Calculated properties

anatase TiO2 (space group I41/amd, No. 141), Fe(Ti) center, charge -1, spin 5/2, about D2d symmetry, nucleus: Fe with 6 O at 1.98 to 2.04 Å, part of the defect and with the most spin; DD-PBE0 on HSE06 geometries (remark: transition-metal guests' couplings missed their lab check; the orbital term is left out, and may be large); isotropic ⁵⁷Fe hyperfine coupling constant A_iso -19.6 MHz; axial component T of the ⁵⁷Fe hyperfine tensor (A∥ = a_iso + 2T) -0.01 MHz
CHNH2(a) → CNH2(a) + H(a) on CoSi(100)-Co/Si; harmonic transition-state theory on rev-vdW-DF2 (remark: this method missed its lab check on barriers); 200 °C forward rate constant, log10(k/s⁻¹) 5.3; 300 °C forward rate constant, log10(k/s⁻¹) 6.8; 400 °C forward rate constant, log10(k/s⁻¹) 7.9; lg(k_rev/s⁻¹) at 300 °C, site-normalised, unit coverages 10.9